Computed values

[r²SCAN+rVV10 on rev-vdW-DF2 geometries] rutile SnO2, clean (110) surface, ordered monolayer of the thiol C6H6S (R-SH → RS* + H*, R = phenyl, H* on a surface anion) (remark: not checked against measurements; sensitive to the slab's thickness; a small difference, which magnifies errors): ΔE per added molecule (2.33 → 3.11 molecules/nm², ΔE < 0 favorable) = -1.4 eV, ΔE per added molecule (3.11 → 4.66 molecules/nm², ΔE < 0 favorable) = -0.6 eV